First-principles data

Task: estimate the r²SCAN result for wolframite-type MnMoO4.
Answer: bulk modulus 130 GPa

Q: What does r²SCAN give for the (101) surface of TaV2O4F2 in P4_2/mnm?
A: The vacuum work function is 3.75 eV.

Task: estimate the r2SCAN with the coupling to phonons result for Be4BC in P4/mmm (spin-orbit: if heavy).
Answer: Sommerfeld coefficient γ (r2SCAN, SOC-corrected where applicable) 2.77 mJ/(mol K²)

Task: estimate the Boltzmann equation in the hybrid HSE06 result for TiVO3 in R-3 (temperature: 600) (remark: without scattering by spins).
Answer: Tr(κ_ph)/3 at 600 K at the HSE06 level 6.5 W/(m·K), LTC in the most thermally resistive direction at 600 K from the phonon Boltzmann equation at the HSE06 level 6.28 W/(m·K) and ratio of largest to smallest principal lattice thermal conductivity at 600 K from the phonon Boltzmann equation at the HSE06 level 1.10

Task: estimate the r2SCAN+rVV10 result for HfTe4 in P4/mcc.
Answer: computed band gap 0.00 eV

Task: estimate the r2SCAN+rVV10 result for NO2F in Cc.
Answer: net magnetization 0.00 Bohr magnetons per atom

Task: estimate the r2SCAN+U result for Cs2MnO2 in Ibam.
Answer: G 7 GPa and elastic modulus (E) 19 GPa

Q: What does GGA-PBEsol give for the (112) surface of Ca2ReC2 in Pnma?
A: The surface energy per unit area is 1.30 J m-2.

Task: estimate the DD-r2SCANH with spin-orbit coupling result for 2H-MoTe2 in P63/mmc.
Answer: DD-r2SCANH minimum direct gap minus fundamental gap 0.11 eV

Task: estimate the DD-r2SCANH with spin-orbit coupling result for Zn3Al2Si7Se4 in P-4m2.
Answer: DD-r2SCANH minimum direct gap minus fundamental gap 0.00 eV

Task: estimate the r²SCAN result for DyZrHg2 in Fm-3m (remark: 4f moments left out; the magnetic order is undecided).
Answer: maximum on-site magnetic moment 0.56 μ_B, μ_0M_s 0.14 T, absolute value of the spin polarization at E_F 18 % and ferromagnetic stabilization energy relative to the lowest competing magnetic order 4 meV per magnetic atom

Task: estimate the G0W0 from HSE06 with spin-orbit coupling result for Sc2Te3 in C2/m (start: HSE06).
Answer: class margin from G₀W₀ quasiparticle energies 0.84 eV and E_inv (G0W0, negative for inverted bands) 0.84 eV

Q: What does r²SCAN give for Sc4AlN4 in I4/mmm?
A: The net magnetization is 0.00 Bohr magnetons per atom.

Task: estimate the HSE result for alpha-MnTe in P63/mmc (wavelength: 248).
Answer: 248 nm refractive index calculated with the HSE06 hybrid functional 2.52 and HSE06 birefringence at 248 nm 0.196

Task: estimate the r²SCAN result for KLiO in Cmce.
Answer: theoretical density 2.36 g cm⁻³, ΔE vs. competing phases 8 meV atom⁻¹ and cohesive energy 3.32 eV/atom

Q: What does r2SCANh give for Zn10Si9As12P4Te4 in I-4?
A: The computed band gap is 1.93 eV.

Task: estimate the r²SCAN result for MnFe2Co3 in P-3m1.
Answer: theoretical density 8.28 g cm⁻³, ΔE vs. competing phases 0 meV atom⁻¹, cohesive energy 4.67 eV/atom and DOS(E_F) 0.15 per eV per atom

Task: estimate the r2SCAN+rVV10 result for Mg4Zr7N11 in C2/m.
Answer: bulk modulus 222 GPa

Q: What does AMSET without the carriers' screening of phonons (r2SCAN's bands fitted to HSE06's, with spin-orbit coupling) give for CaSnTe2 in P4/nmm (temperature: 300, bands: hse06, carriers: holes, doping: 19)?
A: The Seebeck coefficient calculated with AMSET at room temperature and a hole concentration of 10¹⁹ cm⁻³ is 228 μV K⁻¹.

Task: estimate the Boltzmann equation in r2SCAN+rVV10 result for MgCd2Sb2 in P4_2/nmc (temperature: 300).
Answer: average κ_L at room temperature (BTE, r2SCAN) 0.59 W/(m·K), κ_lat along the lowest-conductivity axis (T = 300 K, BTE, r²SCAN) 0.46 W/(m·K), κ_L anisotropy (max/min) at room temperature from the r²SCAN phonon BTE 1.44, mean relative phonon linewidth at room temperature (dispersion-corrected r2SCAN) 7.0 % and relative coherence contribution to the lattice thermal conductivity at room temperature (dispersion-corrected r2SCAN) 39 %

Q: What does r²SCAN give for NaCa3Nb4N8 in R-3m?
A: The heat of formation is -1.28 eV/atom.

Task: estimate the HSE result for RbSr10SnSb9 in Cc.
Answer: computed band gap 0.96 eV

Task: estimate the AMSET without the carriers' screening of phonons (r2SCAN's bands fitted to HSE06's, with spin-orbit coupling) result for CuHg2AlTe4 in Pmn2_1.
Answer: Fröhlich scattering fraction for electrons in the impurity-free crystal at room temperature 98 %, n-type power factor anisotropy at room temperature (AMSET, best-axis peak over worst-axis value at the same doping) 1.4, n-type PF_max at room temperature (AMSET, best axis) 4.4 μW/(cm K²), n-type electrical conductivity from AMSET at a carrier density of 10¹⁹ cm⁻³ and T = 300 K 710 S/cm and μ_n from AMSET at room temperature and 10¹⁹ electrons/cm³ 443 cm2/V·s

Task: estimate the r2SCAN+U result for CuPdO3 in C2/m.
Answer: heat of formation -0.66 eV/atom

Q: What does r²SCAN give for Ti4V4Fe15Si9 in F-43m (remark: the magnetic order is undecided)?
A: The maximum on-site magnetic moment is 1.49 μ_B, the μ_0M_s is 0.03 T and the absolute value of the spin polarization at E_F is 2 %.

Task: estimate the DD-r2SCANH result for Ca2Mg(CO3)3 in P-3c1.
Answer: DD-r2SCANH minimum direct gap minus fundamental gap 0.50 eV

Task: estimate the HSE result for LuAgMgTe3 in P3m1.
Answer: computed minimum direct energy gap 1.88 eV

Q: What does HSE give for ZnPtO2 in P-4m2 (temperature: 300)?
A: The largest principal value of the lattice thermal conductivity tensor at room temperature (HSE06, phonon BTE) is 50.56 W/(m·K), the directionally averaged lattice thermal conductivity κ_L of the isotopically pure crystal at room temperature from the HSE06 phonon BTE is 43.30 W/(m·K), the 4-phonon scattering normalised by total scattering for heat-transporting modes at room temperature (phonon Boltzmann equation, HSE06 hybrid DFT) is 7.5 %, the Λ at κ_cum/κ_L = 0.5 (HSE06 phonon BTE, 300 K) is 108.6 nm, the lattice contribution to the a-axis thermal conductivity at room temperature (HSE06 + BTE) is 50.56 W/(m·K) and the lattice thermal conductivity κ_b at room temperature from HSE06 BTE calculations is 50.56 W/(m·K).

Experiment gives Li2Si2O5 (phase not stated) a refractive index of 1.55.
Task: estimate the r2SCAN, of the electrons alone, at long wavelengths result for Li2Si2O5 in P2_1/c.
Answer: birefringence 0.022 and refractive index n 1.578

Q: What does HSE give for Ga2GeSe in I-42d?
A: The heat of formation is -0.35 eV/atom.

Q: What does r²SCAN give for La2AlI3 in P-3m1?
A: The intermediate-to-maximum principal plasma frequency ratio is 1, the total solar absorptance of a smooth, flat surface is 74 %, the daylight transmittance at a film thickness of 200 nm is 1 %, the plasmonic FOM (−Re ε/Im ε) at 555 nm is 0.00, the optical reflectance for 555 nm light is 19 % and the polarization contrast in reflectance at 555 nm is 0 points.

Task: estimate the DD-r2SCANH with spin-orbit coupling result for Cs4TeI2 in Cmmm.
Answer: DD-r2SCANH minimum direct gap minus fundamental gap 0.09 eV